DFT results

- potassium palladium arsenide (K$_2$Pd$_3$As) in R$\bar{3}$m, no. 166: r²SCAN worst-axis ρ$_{0λ}$ 25.8 ×10⁻¹⁶ Ω m²
- Ni-Pt-Bi compound NiPtBi$_4$ in P2/m, no. 10: r2SCAN+rVV10 worst-axis ρ$_{0λ}$ 17.4 ×10⁻¹⁶ Ω m²